Calculated properties

According to DFT (r2SCAN), Cd migration by the interstitial mechanism in TaN (space group P-62m) has a Bader charge on Cd in the most stable configuration of -0.50 e, a Cd magnetic moment in the lowest-energy configuration of 0 μB, a ground-state relaxation volume of 23.4 Å3, a shortest Cd-N distance in the lowest-energy state of 2.14 Å and a shortest Cd-Ta distance in the lowest-energy state of 2.41 Å.

According to r2SCAN+rVV10, one Cd atom on free-standing graphene with a divacancy rebuilt as three pentagons and three heptagons (where it lands) has a q$_{Bader}$(Cd) of 0.03 e and a r$_{min}$(Cd–C) of 3.57 Å.

According to DFT (r2SCAN), Cd migration by the vacancy mechanism in RuSi (space group Pm-3m) (on Ru's site, paired with a vacancy of Ru) has a Q$_{B}$(Cd, TS) from Bader charge analysis of 0.33 e, a m_Cd at the TS of 0 μB, a transition-state relaxation volume of 13.3 Å3, a minimum Cd-Si distance at the transition state of 2.60 Å and a minimum Cd-Ru distance at the transition state of 2.73 Å.

At the DFT (r2SCAN) level, a V$_{\mathrm{Te}}$ center in cubic CdTe (charge state +2) shows an average Bader charge of 4 Cd atoms 3.6 Å from the defect center of 0.57 e and an average Bader charge of 12 Te atoms 4.7 Å from the defect center of -0.58 e.

At the DFT (r2SCAN) level, interstitial Cd in amorphous Si$_{3}$N$_{4}$ (net charge 0, mean of per-cell minimum-energy sites) (remark: a learned potential made the glass; the guest binds to a flaw of the glass in some cells) shows a q$_{Bader}$(Cd) of 0.91 e and a net spin magnetization of 0.0 μB.

According to r2SCAN+rVV10, one Cd atom on free-standing monolayer 1H-MoTe2 with one Te vacancy in the upper face (where it lands from above) has a q$_{Bader}$(Cd) of 0.25 e, a Hirshfeld magnetic moment of Cd of 0.13 μB, a net spin magnetization of 2 μB and a r$_{min}$(Cd–Mo) of 2.82 Å.

At the DFT (r2SCAN) level, Cd on Si's site in Pd2Si (space group P-62m) (the lowest of the inequivalent sites) shows a Cd Bader charge of 0.43 e, a Cd site moment, m(Cd) of 0 μB, an Ω$_{rel}$ of 9.3 Å3, a shortest cadmium-palladium distance of 2.62 Å and a shortest cadmium-silicon distance of 3.33 Å.